We ran PBEsol on epsilon-FeSi in No. 198 (-3% uniaxial strain along [001]) (remark: doubtful) and found that its applied uniaxial stress (σ > 0 for tension) is -11.69 GPa.

We ran PBEsol on YbH2 in Pnma (+2% uniaxial strain along [100], other dimensions held) (remark: doubtful) and found that its applied uniaxial stress (σ > 0 for tension) is 1.641 GPa.

When ordered PtS0.5Se1.5 in No. 10 (-1.5% uniaxial strain along [010]) is calculated with GFN1-xTB (tight binding), the applied uniaxial stress (σ > 0 for tension) is -0.064 GPa.

We ran PBEsol on CoNiSi4 in No. 166 (+3% uniaxial strain along [0001], other dimensions held) (remark: doubtful) and found that its applied uniaxial stress (σ > 0 for tension) is 8.394 GPa.

When SiGe7 in P3m1 (-3% uniaxial strain along [0001]) is calculated with LDA, the applied uniaxial stress (σ > 0 for tension) is -4.706 GPa.

When zinc-blende ZnS in F-43m (+1% uniaxial strain along [111]) is calculated with LDA (remark: doubtful), the applied uniaxial stress (σ > 0 for tension) is 1.190 GPa.

When LiLaBi2 in No. 129 (-0.75% uniaxial strain along [110]) is calculated with PBEsol, the applied uniaxial stress (σ > 0 for tension) is -0.399 GPa.

When MnFePtNi9 in Amm2 (+1.5% uniaxial strain along [100]) is calculated with PBEsol (remark: doubtful), the applied uniaxial stress (σ > 0 for tension) is 2.432 GPa.

We ran PBEsol on GaAl2F9 in No. 123 (-1.5% uniaxial strain along [110], other dimensions held) and found that its applied uniaxial stress (σ > 0 for tension) is -3.489 GPa.

We ran PBE on AuCuSnBi in No. 10 (+1.6% uniaxial strain along [010]) (remark: doubtful) and found that its applied uniaxial stress (σ > 0 for tension) is 0.849 GPa.

When ordered Sn0.75Ge0.25 in No. 12 (-1.5% uniaxial strain along [100]) is calculated with GFN1-xTB (tight binding) (remark: doubtful: it relaxed to a cell whose proportions differ from the given one's by over 8%), the applied uniaxial stress (σ > 0 for tension) is -2.781 GPa.

When ordered HfSn0.25Ge0.25Si0.5O4 in No. 115 (+1.6% uniaxial strain along [001], other dimensions held) is calculated with PBEsol, the applied uniaxial stress (σ > 0 for tension) is 6.204 GPa.

We ran PBEsol on ordered In0.4Ga0.6N in No. 5 (-3% uniaxial strain along [010]) (remark: doubtful) and found that its applied uniaxial stress (σ > 0 for tension) is -3.607 GPa.

When InCuO in No. 13 (+3% uniaxial strain along [100]) is calculated with PBEsol (remark: doubtful), the applied uniaxial stress (σ > 0 for tension) is 0.826 GPa.

When anti-ReO3 Cu3N (-1.2% uniaxial strain along [001]) is calculated with PBEsol (remark: doubtful), the applied uniaxial stress (σ > 0 for tension) is -3.296 GPa.

When W2MoO9 in No. 65 (+2% uniaxial strain along [100]) is calculated with PBE, the applied uniaxial stress (σ > 0 for tension) is 6.622 GPa.

When Lu4ScGaAl2O12 in R3 (+2.4% uniaxial strain along [1-100], other dimensions held) is calculated with PBEsol, the applied uniaxial stress (σ > 0 for tension) is 7.278 GPa.

We ran PBEsol on CuIn2Sn2 in No. 15 (-4.5% uniaxial strain along [010], other dimensions held) (remark: doubtful) and found that its applied uniaxial stress (σ > 0 for tension) is -4.202 GPa.

When Co2PtPd in No. 65 (+2% uniaxial strain along [001]) is calculated with EAM (force field), the applied uniaxial stress (σ > 0 for tension) is 3.132 GPa.

When ErSi2 in No. 191 (+1% uniaxial strain along [0001]) is calculated with PBEsol, the applied uniaxial stress (σ > 0 for tension) is 0.430 GPa.

When NaCuSe in No. 129 (-2.4% uniaxial strain along [110]) is calculated with PBEsol (remark: doubtful), the applied uniaxial stress (σ > 0 for tension) is -1.345 GPa.

We ran PW91 on CaZn2Cu3 in No. 65 (+3% uniaxial strain along [100], other dimensions held) and found that its applied uniaxial stress (σ > 0 for tension) is 3.709 GPa.

We ran PBEsol on hexagonal ZnTe in No. 186 (-1% uniaxial strain along [0001]) (remark: doubtful) and found that its applied uniaxial stress (σ > 0 for tension) is -1.033 GPa.

When La4AgHgCu2Sb8 in I-42m (-3% uniaxial strain along [001]) is calculated with PBE, the applied uniaxial stress (σ > 0 for tension) is -1.748 GPa.

We ran PBE on CaCu2O2 in No. 141 (-1.6% uniaxial strain along [110]) (remark: doubtful) and found that its applied uniaxial stress (σ > 0 for tension) is -0.972 GPa.

When Ru2Ni2CuAl5 in P2/m (+2.4% uniaxial strain along [001], other dimensions held) is calculated with PBEsol (remark: doubtful), the applied uniaxial stress (σ > 0 for tension) is 6.527 GPa.

We ran PBEsol on SiGe5N8 in Pm (-1.5% uniaxial strain along [010], other dimensions held) and found that its applied uniaxial stress (σ > 0 for tension) is -6.716 GPa.

When BaIn2 in No. 129 (-4.5% uniaxial strain along [110]) is calculated with PBE+D3, the applied uniaxial stress (σ > 0 for tension) is -2.339 GPa.

We ran PBE on NiCuAl2 in No. 123 (+2% uniaxial strain along [001]) (remark: doubtful) and found that its applied uniaxial stress (σ > 0 for tension) is 1.253 GPa.

When GaVC2 in P3m1 (+4.5% uniaxial strain along [0001], other dimensions held) is calculated with PBEsol, the applied uniaxial stress (σ > 0 for tension) is 3.949 GPa.

When Y-123 (YBa2Cu3O7) (+1% uniaxial strain along [100]) is calculated with PBEsol, the applied uniaxial stress (σ > 0 for tension) is 1.323 GPa.

When RbC8 in Fddd (+2.4% uniaxial strain along [010]) is calculated with PBE, the applied uniaxial stress (σ > 0 for tension) is 12.86 GPa.